reaction ZrI$_4$(g) + 4 SiH$_2$I$_2$(g) → ZrSi$_2$(s) + 2 SiI$_2$(g) + 8 HI(g)
functional: optB88-vdW//rev-vdW-DF2
remark: this method missed its lab check, putting depositions too far uphill
reaction energy (electronic): 8.42 eV
reaction Gibbs energy at 200 °C with all gaseous species at partial pressures of 1 bar: 4.98 eV
reaction Gibbs energy at 300 °C with all gaseous species at partial pressures of 1 bar: 4.35 eV
reaction Gibbs energy at 400 °C with all gaseous species at partial pressures of 1 bar: 3.71 eV

Ru(0001), with a full layer of H in fcc hollows, C atom (in C8H21HfO4; bonded to 3 H and C; C-C 1.51 Å) of reacted Hf(OEt)4 (turned into C8H21HfO4 (with H from the slab, on Ru)), coverage 0.63 per nm²
functional: PBEsol ΔSCF on r2SCAN+rVV10 geometries
remark: its lab check passed, but had no case like this; other products may be lower; the hole is probably overscreened in this small cell
binding energy of the C 1s photoemission line (zero at the Fermi level, calibrated using one measured line): 285.35 eV

wurtzite aluminum nitride, sodium substitutional on aluminum, charge +2, spin 1, about C3v symmetry, nucleus: N with 4 Al at 1.86 to 1.90 Å, 2.86 Å from the atom with the most spin, mean of 6 alike
functional: r2SCAN on HSE06 geometries
remark: the ground state is unsure; may be spin-contaminated; in a test radical the isotropic part was over 25% off the all-electron value
¹⁴N isotropic hyperfine coupling constant: 2.33 MHz
nitrogen-14 anisotropic hyperfine parameter (A∥ − a)/2: 1.69 MHz

initially bare Mo(110), then modified (added H: 10.7 per nm²), recoil ejection of Mo from the surface, kick along the outward normal to the Mo atom, which has 10 Mo-Mo and 3 Mo-H bonds to the surface and lies 1.06 Å below the highest atom, 0.84 nm² cell at 0 K
functional: r2SCAN molecular dynamics
remark: not checked against measurements
estimated asymptotic outward kinetic energy of Mo for an initial recoil energy of 8.651 eV: 0.21 eV
estimated asymptotic outward kinetic energy of Mo for an initial recoil energy of 11.46 eV: 3.21 eV

bare cubic TaN(100), distorted, surface Ta atom (bonded to 5 N, and to Ga of the adsorbate; 0.7 Å below the adsorbate-free surface's top heavy atom) beside reacted GaCl3 (split into Cl2Ga (on Ta) and Cl (on Ta)), coverage 0.65 per nm²
functional: RPBE ΔSCF on r2SCAN+rVV10 geometries
remark: its lab check passed, but had no case like this; the thin slab distorts; the surface is metastable, as it has a lower form; the slab is probably too thin, so it may be 0.4 eV off; other products may be lower
binding energy offset of the tantalum 4f7/2 photoemission peak from the substrate's own peak: -0.38 eV

O at the Σ5(001) twist GB in fcc Ir, substitutional at Ir site, 1.35 solute atoms/nm²
functional: DFT-r2SCAN
min. O-Ir interatomic distance, d$_{min}$: 1.98 angstrom
O solute Bader net charge: -0.87 e
change in grain boundary normal expansion with respect to the clean boundary: -0.03 angstrom

amorphous In-Ga-Zn-O (In:Ga:Zn = 2:1:3), Zn atom (bonded to 5 O; 3.90 Å from the defect) at an O vacancy holding two H (charge 0; as two H on metals; the missing O was bonded to 3 In and 1 Zn; nearest metals In at 2.0 Å, Zn at 2.3 Å, In at 2.5 Å, In at 2.5 Å and Zn at 2.6 Å)
functional: LAK on r2SCAN geometries
remark: such values missed their lab check; a learned potential made the glass
⁶⁷Zn quadrupole coupling constant (C_Q): -7.1 MHz

pristine monoclinic HfO$_2$(-111), surface Hf atom (bonded to 6 O, and to C of the adsorbate; 1.3 Å below the adsorbate-free surface's top heavy atom; one of 3 alike) beside intact adsorbed MgCp2, surface concentration Γ = 0.76 nm⁻²
functional: PBEsol ΔSCF on r2SCAN+rVV10 geometries
remark: its lab check passed, but had no case like this; partly dissociated, with a bond stretched by over 18%; its calibration, in a metal, may not carry over; less sure for a transition metal in a compound
Hf 4f7/2 binding energy (referenced to the vacuum level of the adsorbate-free surface, calibrated to one measured line): 21.33 eV

Ta interstitial in hydrogenated amorphous silicon nitride (a-SiN:H, 20 at.% H), ensemble mean over amorphous models, lowest-energy site in each
functional: PBEsol on r2SCAN geometries
remark: not checked against measurements; the glass is a bond-switching model; this method may prefer other sites
ε(3+/+) − E$_v$: 0.43 eV

H diffusion into the Al-terminated NiAl(100) surface, 1.5 × 10¹⁴ H atoms/cm², from the preferred adsorption site to the preferred site up to 2.15 Å below the surface, tunneling not included
functional: RPBE + harmonic transition-state theory on rescaled rev-vdW-DF2 geometries and vibrations
remark: not checked against measurements
log₁₀ k (T = 200 °C, k in s⁻¹): -2.4
log₁₀ k (T = 300 °C, k in s⁻¹): 0.2
log₁₀ k (T = 400 °C, k in s⁻¹): 2.1

Sb_2/ML-MoTe$_2$ (ML = monolayer), energetically best mounded or standing shape
functional: r2SCAN+rVV10
minimum Sb-Sb interatomic distance in the cluster: 2.49 angstrom
distance to the nearest surface Te atom: 3.57 angstrom
total Bader charge of the cluster: -0.01 e
net Hirshfeld spin moment of the cluster: 0.0 μ_B
cluster–support adhesion energy, E$_{adh}$ (gas-phase cluster fixed in the adsorbed geometry as reference, positive for binding): 0.31 eV

gas-phase abstraction reaction of SiH$_3$N(CH$_3$)$_2$ with CF$_3$ to give SiH$_2$N(CH$_3$)$_2$ and CHF$_3$
functional: ωB97M-V//ωB97X-D3(BJ)
Eckart transmission coefficient for the highest-energy transition state at 100 °C: 1.5
Eckart transmission coefficient for the highest-energy transition state at 200 °C: 1.3
Eckart transmission coefficient for the highest-energy transition state at 300 °C: 1.2
Eckart transmission coefficient for the highest-energy transition state at 400 °C: 1.1

amorphous Si$_3$N$_4$ functionalized with NH$_2$ (4.3/nm²) and NH (4.3/nm²), etch step (*N)3SiF + HF(g) → (*N)2SiF2 + *NH (HF breaking the Si-N back bond, with a neighbouring group of the surface as the proton's relay), at the silicon atom that originally has one 1.60 Å Si-F bond and 1.73, 1.76 and 1.78 Å Si-N bonds, losing the 1.78 Å bond, 1.16 nm² per cell
functional: RPBE//r2SCAN+rVV10
remark: not checked against measurements; one patch of a glass that a learned potential made; one site of one small amorphous model; the surface is metastable, as it has a lower form
initial-state adsorption energy E$_{ad}$ (negative for binding): -0.48 eV

amorphous ternary oxide containing gallium and zinc in a mole ratio of 2 to 1, O atom (bonded to 1 Ga and 3 Zn; to 1 Ga and 2 Zn without the defect; 2.69 Å from the defect) at interstitial H (charge -1; as H on metal; nearest metals Ga at 1.6 Å, Zn at 1.8 Å, Ga at 2.9 Å, Ga at 3.2 Å and Zn at 3.2 Å)
functional: DFT-r2SCAN
remark: not checked against measurements; a learned potential made the glass; usually not the lowest form at this charge; without the cell's charged background, about 0.2 eV higher per unit of positive charge; with the core hole its sign may differ
initial-state O 1s core-level shift (CLS) from the mean O binding energy in the defect-free film: -0.29 eV
change in the atom's initial-state O 1s binding energy on introducing the defect: -0.04 eV

amorphous In-Ga-Zn-O (In:Ga:Zn = 3:2:1), Ga atom (bonded to 4 O; 2.60 Å from the defect) at interstitial H (charge -1; as a hydroxyl; nearest metals Ga at 2.6 Å, Ga at 2.6 Å, In at 2.6 Å, Ga at 2.6 Å and In at 2.7 Å)
functional: DFT-r2SCAN
remark: not checked against measurements; a learned potential made the glass; it may ionize in a larger cell; metals trap two of the electrons, and in HSE06 such forms are almost never as stable as charge +1; without the cell's charged background, about 0.2 eV higher per unit of positive charge; with the core hole its sign may differ
initial-state Ga 1s core-level shift (CLS) from the mean Ga binding energy in the defect-free film: -0.09 eV
change in the atom's initial-state Ga 1s binding energy on introducing the defect: -0.14 eV

Cu (Fm-3m), cleavage through a sheet of Sn on Cu sites in the (111) plane, 9.04 Sn per nm² or 1 per 2 primitive cells of the plane, neutral cell, cut between atomic planes 2.06 Å apart
functional: DFT-r2SCAN
remark: the guests by themselves already part the crystal
unrelaxed E$_{sep}$ (opening δ = 0.25 Å): 0.102 J m-2
unrelaxed E$_{sep}$ (opening δ = 0.45 Å): 0.265 J m-2
unrelaxed E$_{sep}$ (opening δ = 0.51 Å): 0.318 J m-2
unrelaxed E$_{sep}$ (opening δ = 0.65 Å): 0.440 J m-2
unrelaxed E$_{sep}$ (opening δ = 0.9 Å): 0.640 J m-2
unrelaxed E$_{sep}$ (opening δ = 1.4 Å): 0.929 J m-2

oxygen-vacancy–hydrogen complex near the amorphous HfO$_2$/amorphous SiO$_2$ interface (model no. 2), a-HfO$_2$ side of interface 1, d = 1.0 Å
functional: DFT-HSE06
remark: one site in one model; the passivant doesn't stay bonded at the defect; its depth differs with its charge; this method missed its lab check
isotropic 177Hf hyperfine parameter at the most spin-polarized atom in charge state +2: 142.0 MHz

Ti on Nb's site in amorphous Ni60Nb40, mean over sites
functional: RPBE on r2SCAN geometries
remark: not checked against measurements; a learned potential made the glass; only 2 sites gave a value
energy of substitution with Ti and Nb chemical potentials taken from the bulk elements: -0.35 eV

HF$_2$⁻-induced Ge–Ge cleavage of Ge(GeH$_3$)(OH)$_2$-GeH$_3$ in water (cluster model for Ge), plus 4 explicit H2O, etchant conc. 1 M, proceeding associatively
functional: LC-ωPBE-D3(BJ)/SMD//B3LYP-D4
remark: this method missed its lab check; ωB97M-V's barriers for Ge and SiGe are far above those from measured etch rates
Gibbs free energy barrier at 25 °C (largest rise from the reactants or any preceding minimum): 128.7 kJ/mol
log10 of the per-bond transition state theory rate in s⁻¹ at 25 °C in 1 M etchant: -9.8

SiHCl2 adsorbed on Rh(100)
functional: rev-vdW-DF2
remark: this method missed its lab check
formation energy w.r.t. HCl(g) + SiH$_4$(g) + H$_2$(g): -3.55 eV

[AsO$_3$(H$_3$SiO$_4$)]²⁻ in aqueous solution, tetrahedral, singlet, ligand bound by 1 O, protonated at O ×3; ligand, in any protonation state: silicate
functional: ωB97M-V/SMD//B3LYP-D4 with no outer waters
As partial atomic charge (IAO): 2.05 e
q$_{IAO}$(H$_3$SiO$_4$ ligand): -0.69 e
average IAO charge per oxo ligand: -1.12 e
max q$_{IAO}$(H): 0.426 e

free-standing (001) slab of monoclinic (P21/c) ZrO$_2$ with 6 cation layers, 2×1 cell, bare faces, 2 gadolinium in place of zirconium and 1 oxygen vacancy per 54 Å² cell, dopants in the middle layers
functional: one-shot HSE06 on r2SCAN+rVV10 orbitals and geometries
remark: not checked against measurements; includes the doped film's leaving its phase
energy to dissolve cubic bixbyite Gd$_2$O$_3$ in the host and precipitate monoclinic ZrO$_2$: 0.187 eV per Gd

gaseous Co(O2CH), name: (formato)cobalt
functional: binary-encounter-Bethe (BEB) theory on Hartree-Fock orbitals with an ωB97M-V threshold
remark: not checked against measurements
total ionization cross section at an incident electron energy of 70 eV: 7.84 Å²
total ionization cross section at an incident electron energy of 100 eV: 8.21 Å²
total ionization cross section at an incident electron energy of 200 eV: 7.45 Å²
total ionization cross section at an incident electron energy of 500 eV: 4.98 Å²
total ionization cross section at an incident electron energy of 1000 eV: 3.20 Å²

bare Si$_{0.25}$Ge$_{0.75}$(001)-2×1, band of the symmetric C-H stretch of CH3 bonded to Si (one mode per cell) at the reacting site after the step SiH3CH3(g) → SiH2CH3* + H* (at the two atoms of one dimer (bare Si and bare Si)), 2.5 nm² surface cell
functional: DFT-PBEsol
remark: not checked against measurements; the product may have lower forms; rough, from few k-points
in-plane infrared intensity I$_x$ + I$_y$ per cell: 3.8 km/mol

amorphous HfO2 on amorphous Al2O3, Hf atom (bonded to 5 O at 1.97 to 2.11 Å; 6.0 Å from the defect's centre; 0.8 Å into the amorphous HfO2 from the interface) at interstitial H (charge +1; 1.9 Å into the amorphous Al2O3 from the interface) in a stack
functional: HSE06 ΔSCF
remark: atoms' shifts narrowly missed their lab check; one small model of the interface; the frozen core made Hf's shifts 21% too large in test molecules
change in the same atom's Hf 4f binding energy on introducing the defect: 0.14 eV

monoclinic gallium oxide, silicon substitutional on oxygen, threefold-coordinated O site with two tetrahedral Ga neighbors, neutral charge state, Si relaxed off-center, defect concentration 1×10²⁰ cm⁻³, directionally averaged
functional: PBEsol (partly with r2SCAN force constants) + T-matrix and Boltzmann transport
remark: the same calculation in r2SCAN missed its lab check
lattice thermal conductivity at room temperature with a boundary scattering length of 20 nm: 4.66 W m-1 K-1
lattice thermal conductivity at room temperature with a boundary scattering length of 100 nm: 7.12 W m-1 K-1
lattice thermal conductivity at room temperature with a boundary scattering length of 1000 nm: 10.7 W m-1 K-1

NiSi2 (Fm-3m), dissolved Ti, rich limits set by the pure elements or spontaneous vacancies, ignoring other compounds
functional: DFT-r2SCAN
remark: not checked against measurements; this route is in doubt
equilibrium activation energy for diffusion by the interstitial mechanism, relative to its most stable site (Ni-rich limit): 5.40 eV
equilibrium activation energy for diffusion by the interstitial mechanism, relative to its most stable site (Si-rich limit): 5.23 eV

the transition state for diffusion of H into the Al-terminated θ-CuAl2(001) surface, 1.4 H atoms/nm², between its most stable site up to 2.15 Å deep and that 2.15 to 5 Å deep
functional: rev-vdW-DF2
z(H) − z(top atoms of clean surface): -2.77 angstrom
nearest-neighbor H–Al distance: 1.69 angstrom
Bader effective charge of H: -0.93 e

Si$_4$O$_5$N$_2$ layer on Si(001), Si dangling bond (backed by three Si, a centre of the Pb family) with added SH near the interface, depth in Si = 0.9 Å, relative to interface 1
functional: HISS
remark: one site in one model; shallow levels aren't counted; a lower structure may be missing
defect charge stable across the Si bandgap: 0.00 e

titanium monosilicide (TiSi) (Pnma), silver substitutional on titanium
functional: DFT-r2SCAN
net Bader charge of silver: -0.16 e
Ag magnetic moment: 0 μ_B
V$_{rel}$: 4.7 Å³
closest Ag-Si contact: 2.53 angstrom
closest Ag-Ti contact: 3.11 angstrom

free-standing HfO$_2$ slab (parent phase: polar orthorhombic Pca21, orientation: (111), cation layers: 6), polar axis c, with 1 × (OH⁻ added on the positive face and H⁺ added on the negative face), doped with 1 Ti for Hf per 45 Å² cell, dopants in the outermost cation layer at the polarization's negative face
functional: PBEsol on r2SCAN+rVV10 geometries
remark: not checked against measurements
ΔE$_{sol}$ (host + rutile TiO$_2$ → doped host + monoclinic HfO$_2$): 0.081 eV per Ti

aqueous [Sc(C4H3O6)(H2O)4], capped trigonal prismatic, singlet, ligand bound by 1 alcohol O and 2 carboxyl O, protonated at alcohol O; ligand, in any protonation state: L-tartrate
functional: B3LYP-D4/C-PCM with 12 explicit outer waters
mean d(Sc–O_alcohol): 2.043 angstrom
average bond distance between Sc and the carboxyl O of the ligand: 2.173 angstrom
average Sc–O$_w$ bond distance: 2.248 angstrom
count of donated hydrogen bonds to outer-sphere water: 8
hydrogen-bond number N$_{HB}$ (donor: outer waters, acceptor: solute): 7